DFT results

formula & case & theory & remark & surface stress component parallel to the 6.08 Å lattice vector (positive = tensile) [N/m] & transverse surface stress (90° to the 6.08 Å cell axis, tensile > 0) [N/m] & shear surface stress along the 6.08 Å cell edge (absolute value) [N/m] \\
\hline
free-standing β-Ga$_{2}$O$_{3}$ (001) slab (C2/m phase) with 6 cation layers & planes indexed in a 12.2 × 3.0 × 5.8 Å lattice, (2×1) surface mesh, loading of 4 H$_{2}$O/37 Å² on each face & r2SCAN+rVV10 & not checked against measurements & 0.44 & 0.14 & 0.19 \\